Computed values

r2SCAN predicts that simple cubic Bi (space group Pm-3m) (at 0.5 GPa) has a Fermi-level density of states of 0.532 states/eV per atom, an avg. Fermi velocity v_F of 17.75 10⁵ m/s, a Voigt–Reuss–Hill shear modulus of 20.45 GPa, a modulus of elasticity (Hill average) of 54.43 GPa, an elastic tensor component C11 of 136.2 GPa and an elastic tensor component C12 of 12.32 GPa. In the lab, Bi (R-3m) at ambient pressure shows a shear modulus of 12 GPa and a Young's modulus of 32 GPa (in tension). LDA gives 4H-Cu (space group No. 194) ([112̄0] axis strained uniaxially by +1%) a Fermi-level density of states of 0.303 states/eV per atom, an avg. Fermi velocity v_F of 9.849 10⁵ m/s, a strain energy per atom of 0.418 meV atom⁻¹ and a uniaxial stress σ (positive in tension) of 1.429 GPa.